First-principles data

1. Ba2BiNbO6 in Amm2: GGA-PBEsol volume 17 Å³ per atom
2. zinc-blende InP in F-43m, +1.2% shear strain between [110] and [001]: HSE03 calculated lowest direct band-gap energy E_dir 1.275 eV [measured: unstrained InP (cubic (-43m), F-43m): band gap = 1.35 eV]
3. In2GaAlN4 in Aem2: PW91 (remark: doubtful: it includes the strain energy of another functional's geometry) energy relative to the ordered I-4 structure 5.825 meV atom⁻¹
4. GeSSe in P21/m: PBE+D3(BJ) calculated density 4.858 g/cm3, average nearest-neighbor distance 2.461 Å, cell parameter a 8.453 Å, unit cell dimension b 3.494 Å, unit-cell edge length c 8.504 Å, lattice parameter β (conventional cell) 91.65 ° [measured: GeSSe (β): density = 3.6 g/cm³ (after shock compression)]
5. K2O3PbSn in C2: GGA-PBEsol ΔHf -1.4 eV atom⁻¹
6. ordered Si0.5Ge0.5 in Cm, ε_[010] = +0.8%, uniaxial: GGA-PBE cell parameter a 13.15 Å, unit cell dimension b 3.998 Å, unit-cell edge length c 9.704 Å, calculated density 3.769 g/cm3, average nearest-neighbor distance 2.406 Å, minimum distance from Ge to its nearest neighbors 2.430 Å
7. C7Si in P-43m, +2.4% biaxial strain parallel to (001): GGA-PBEsol (remark: without LO-TO splitting) highest Γ-point phonon frequency 1182 cm^-1
8. C7GeSi8 in Pm: GGA-PBE electronic DOS in a window of about ±0.4 eV centered on the Fermi energy 0.088 states/eV per atom